Calculated properties

1. BaCo2RuO5 (space group P1): r2SCAN+U mass density 6.18 g/cc, energy above the convex hull of competing phases 52 meV/atom, N(EF) 0.12 per eV per atom
2. Mn2Zr3O8 (space group P4332): r2SCAN+U shear modulus μ 37 GPa, Young's modulus (Y) 98 GPa
3. Th14Hf7TiO44 (space group P1): HSE theoretical direct gap Eg^dir 5.20 eV
4. NiPd11Tl4H3 (space group P4mm): r²SCAN shear modulus μ 43 GPa, Young's modulus (Y) 118 GPa
5. HfTiSe3 (space group P21/m): r2SCAN+rVV10 mass density 6.89 g/cc, cohesive energy per atom 5.38 eV per atom, N(EF) 0.267 per eV per atom
6. Ga2TiS4 (space group P-3m1): r2SCAN+rVV10 bulk modulus K 42 GPa
7. Os2HfSn (space group Fm-3m): r2SCAN+rVV10 mass density 16.99 g/cc, energy above the convex hull of competing phases 40 meV/atom, cohesive energy per atom 7.18 eV per atom
8. WNi3P5 (space group Pmn21): r2SCAN+rVV10 volume 13.2 Å³/atom